First-principles data

Q: What does DD-r²SCANH give for COS (No. 160) (at 3 GPa)?
A: The calculated band gap is 7.33 eV.

Task: estimate the GGA-PBEsol result for BaSrLaTaO6 (Cm).
Answer: average volume per atom 15.4 Å3/atom

Task: estimate the GGA-PBEsol result for HfMoNb (P4/nmm).
Answer: density of states within about 0.2 eV of the Fermi energy 1.245 states/eV per atom, modulus of rigidity (Hill average) 30.75 GPa, Hill-averaged Young's modulus 86.73 GPa, C11 272.7 GPa, C12 115.2 GPa and C13 112.2 GPa

Task: estimate the r²SCAN result for Pd<sub>2</sub>CuSn (No. 123) (at 4 GPa).
Answer: average volume per atom 15.0 Å3/atom

Q: What does PET-OMAD-S (machine-learned potential) give for C15b MgLaNi<sub>4</sub> (+3% biaxial strain in the (001) plane)?
A: The average volume per atom is 14.9 Å3/atom.

Task: estimate the MACE-MPA-0 (machine-learned potential) result for NaNbS<sub>2</sub> (No. 187).
Answer: formation energy -1.23 eV atom⁻¹

Q: What does GGA-PBEsol give for Ba<sub>4</sub>TiRu<sub>3</sub>O<sub>12</sub> (No. 166) (at 2.5 GPa)?
A: The density of states within about 0.4 eV of the Fermi energy is 0.453 states/eV per atom, the spin polarization near the Fermi level is -13.60 % and the highest spin magnetic moment among all atomic sites is 0.748 μB.

Task: estimate the LDA result for HfRuGe (No. 62) (remark: doubtful: it includes the strain energy of another functional's geometry).
Answer: relative total energy (P-62m phase taken as zero) 54.84 meV atom⁻¹